First-principles data

formula, space group, system, functional, remark, result
YRh4Ge2, Pnma, (410) surface, r2SCAN, "on (410), with the saddle 0.47 eV below the gas", r²SCAN barrier height E_b for dissociative chemisorption of gaseous H2 0 eV
Be4CdTe5 (1110) surface, "I-4m2, #119", -, r2SCAN, "on (1 1 10), next to Be and Te", r²SCAN barrier height E_b for dissociative chemisorption of gaseous H2 1.073 eV; final-state energy for H2 dissociation onto adjacent sites (r2SCAN) 1.05 eV; transition-state energy E_TS for dissociative adsorption of H2 (r²SCAN) 1.07 eV
Ga3Sr2 (010) surface, "Cmcm, #63", -, r2SCAN, "on (010), next to Ga and Sr", r²SCAN barrier height E_b for dissociative chemisorption of gaseous H2 0.254 eV; final-state energy for H2 dissociation onto adjacent sites (r2SCAN) -0.41 eV; transition-state energy E_TS for dissociative adsorption of H2 (r²SCAN) 0.25 eV
Al4Co2Fe (101) surface, "I4/mmm, #139", -, r2SCAN, "on the FeCoAl2 side of (101), nearest to Co", r²SCAN barrier height E_b for dissociative chemisorption of gaseous H2 0.041 eV; transition-state energy E_TS for dissociative adsorption of H2 (r²SCAN) 0.04 eV
WMnN2 (001) surface, "Pbcm, #57", -, r2SCAN, "on (001), with the saddle 0.41 eV below the gas", r²SCAN barrier height E_b for dissociative chemisorption of gaseous H2 0 eV
AlCo2Sc2 (001) surface, "Immm, #71", -, r2SCAN, on (001), r²SCAN barrier height E_b for dissociative chemisorption of gaseous H2 0 eV
stannite InZn2CuSe4 (102) surface, -, -, r2SCAN, "on (102), next to In and Se", r²SCAN barrier height E_b for dissociative chemisorption of gaseous H2 0.88 eV; final-state energy for H2 dissociation onto adjacent sites (r2SCAN) 0.27 eV; transition-state energy E_TS for dissociative adsorption of H2 (r²SCAN) 0.88 eV
Zr6CoAs2, P-62m, (11-20) surface, "the study of a molecule's splitting in DFT (r2SCAN, on a path from the gas that only a learned potential relaxed)", on the second side of (11−20), r²SCAN barrier height E_b for dissociative chemisorption of gaseous H2 0 eV
Zn3TeS2 (110) surface, "Cmc21, #36", -, r2SCAN, "on (110), next to S and Zn", r²SCAN barrier height E_b for dissociative chemisorption of gaseous H2 1.205 eV; transition-state energy E_TS for dissociative adsorption of H2 (r²SCAN) 1.20 eV; final-state energy for H2 dissociation onto adjacent sites (r2SCAN) 0.87 eV
LiMgGa4, P-3m1, (0001) surface, r2SCAN, "on (0001), nearest to Ga", "r²SCAN barrier height E_b for dissociative chemisorption of gaseous H2 0.87 eV; E_a(H2* dissociation, r2SCAN) 0.97 eV; transition-state energy E_TS for dissociative adsorption of H2 (r²SCAN) 0.87 eV; final-state energy for H2 dissociation onto adjacent sites (r2SCAN) -0.05 eV"
Dy3Nd (0001) surface, "P63/mmc, #194", -, "the study of a molecule's splitting in DFT (r2SCAN, on a path from the gas that only a learned potential relaxed)", on (0001), r²SCAN barrier height E_b for dissociative chemisorption of gaseous H2 0 eV
AuIrBa6 (010) surface, "C2/m, #12", -, r2SCAN, "on (010), nearest to Ba", r²SCAN barrier height E_b for dissociative chemisorption of gaseous H2 0.254 eV; transition-state energy E_TS for dissociative adsorption of H2 (r²SCAN) 0.25 eV
In3AsTe3 (010) surface, "Cm, #8", -, r2SCAN, "on (010), next to In and Te", r²SCAN barrier height E_b for dissociative chemisorption of gaseous H2 0.882 eV; final-state energy for H2 dissociation onto adjacent sites (r2SCAN) 0.74 eV; transition-state energy E_TS for dissociative adsorption of H2 (r²SCAN) 0.88 eV
Y3TlN2 (10-10) surface, "P63/mmc, #194", -, "the study of a molecule's splitting in DFT (r2SCAN, on a path from the gas that only a learned potential relaxed)", on (10−10), r²SCAN barrier height E_b for dissociative chemisorption of gaseous H2 0 eV
BiLaSe (001) surface, "P4/nmm, #129", -, r2SCAN, "on (001), next to La and Se", "r²SCAN barrier height E_b for dissociative chemisorption of gaseous H2 1.79 eV; E_a(H2* dissociation, r2SCAN) 1.90 eV; transition-state energy E_TS for dissociative adsorption of H2 (r²SCAN) 1.79 eV; final-state energy for H2 dissociation onto adjacent sites (r2SCAN) 1.76 eV"
Ga8Mg3Li (10-11) surface, "P3m1, #156", -, r2SCAN, "on the second side of (10−11), nearest to Ga and Li", r²SCAN barrier height E_b for dissociative chemisorption of gaseous H2 0.705 eV; transition-state energy E_TS for dissociative adsorption of H2 (r²SCAN) 0.71 eV
Al2Zr4S (01-15) surface, "R-3m, #166", -, r2SCAN, "on (01−15), with the saddle 0.20 eV below the gas", r²SCAN barrier height E_b for dissociative chemisorption of gaseous H2 0 eV
GaAgTeSe (010) surface, "Cc, #9", -, r2SCAN, "on (010), nearest to Ga and Se", r²SCAN barrier height E_b for dissociative chemisorption of gaseous H2 1.119 eV; transition-state energy E_TS for dissociative adsorption of H2 (r²SCAN) 1.12 eV
Ag2ZnSiTe4, I-42m, (102) surface, r2SCAN, "on (102), next to Si and Te", r²SCAN barrier height E_b for dissociative chemisorption of gaseous H2 0.58 eV; transition-state energy E_TS for dissociative adsorption of H2 (r²SCAN) 0.58 eV; final-state energy for H2 dissociation onto adjacent sites (r2SCAN) -0.35 eV
AlZr2Ge (012) surface, "P21/m, #11", -, r2SCAN, "on (012), with the saddle 0.26 eV below the gas", r²SCAN barrier height E_b for dissociative chemisorption of gaseous H2 0 eV
Cr4GaS8 (100) surface, "F-43m, #216", -, r2SCAN, "on (100), nearest to S", "r²SCAN barrier height E_b for dissociative chemisorption of gaseous H2 1.04 eV; E_a(H2* dissociation, r2SCAN) 1.13 eV; transition-state energy E_TS for dissociative adsorption of H2 (r²SCAN) 1.04 eV"
Mn6N (131) surface, "C2/m, #12", -, r2SCAN, "on (131), nearest to Mn", r²SCAN barrier height E_b for dissociative chemisorption of gaseous H2 0.283 eV; transition-state energy E_TS for dissociative adsorption of H2 (r²SCAN) 0.28 eV
1H-CaAlSi, P-6m2, (10-11) surface, r2SCAN, "on the Al side of (10−11), next to Al and Ca", "r²SCAN barrier height E_b for dissociative chemisorption of gaseous H2 0.253 eV; E_a(H2* dissociation, r2SCAN) 0.35 eV; transition-state energy E_TS for dissociative adsorption of H2 (r²SCAN) 0.25 eV"
Y4C5 (110) surface, "Pbam, #55", -, r2SCAN, "on (110), with the saddle 0.04 eV below the gas", r²SCAN barrier height E_b for dissociative chemisorption of gaseous H2 0 eV
YNiSi3, Cmmm, (010) surface, r2SCAN, "on (010), nearest to Si", r²SCAN barrier height E_b for dissociative chemisorption of gaseous H2 0.07 eV; transition-state energy E_TS for dissociative adsorption of H2 (r²SCAN) 0.07 eV
ZnMgSe2 (11-20) surface, "R3m, #160", -, r2SCAN, "on (11−20), next to Se and Zn", "r²SCAN barrier height E_b for dissociative chemisorption of gaseous H2 1.167 eV; E_a(H2* dissociation, r2SCAN) 1.30 eV; transition-state energy E_TS for dissociative adsorption of H2 (r²SCAN) 1.17 eV; final-state energy for H2 dissociation onto adjacent sites (r2SCAN) 1.04 eV"
Bi2AlGa (110) surface, "I-42d, #122", -, r2SCAN, "on (110), next to Al and Bi", r²SCAN barrier height E_b for dissociative chemisorption of gaseous H2 0.93 eV; final-state energy for H2 dissociation onto adjacent sites (r2SCAN) 0.26 eV; transition-state energy E_TS for dissociative adsorption of H2 (r²SCAN) 0.93 eV
HgPd2Cs2 (0001) surface, "R-3m, #166", -, r2SCAN, "on (0001), next to Cs and Pd", r²SCAN barrier height E_b for dissociative chemisorption of gaseous H2 0.574 eV; final-state energy for H2 dissociation onto adjacent sites (r2SCAN) 0.38 eV; transition-state energy E_TS for dissociative adsorption of H2 (r²SCAN) 0.57 eV
Hf4MgN5 (310) surface, "I4/m, #87", -, r2SCAN, "on (310), next to Hf", "r²SCAN barrier height E_b for dissociative chemisorption of gaseous H2 0.276 eV; E_a(H2* dissociation, r2SCAN) 0.39 eV; transition-state energy E_TS for dissociative adsorption of H2 (r²SCAN) 0.28 eV; final-state energy for H2 dissociation onto adjacent sites (r2SCAN) -1.11 eV"
Ni4Ca3Ge4 (100) surface, "Immm, #71", -, r2SCAN, "on the Ca side of (100), next to Ca and Ni", r²SCAN barrier height E_b for dissociative chemisorption of gaseous H2 0.08 eV; final-state energy for H2 dissociation onto adjacent sites (r2SCAN) -1.23 eV
Cr3GaN, P-4m2, (100) surface, r2SCAN, "on the Cr2N side of (100), next to Cr", r²SCAN barrier height E_b for dissociative chemisorption of gaseous H2 0.424 eV; final-state energy for H2 dissociation onto adjacent sites (r2SCAN) -0.39 eV; transition-state energy E_TS for dissociative adsorption of H2 (r²SCAN) 0.42 eV
Rh2Y6C (10-2) surface, "P21/c, #14", -, "the study of a molecule's splitting in DFT (r2SCAN, on a path from the gas that only a learned potential relaxed)", on (10−2), r²SCAN barrier height E_b for dissociative chemisorption of gaseous H2 0 eV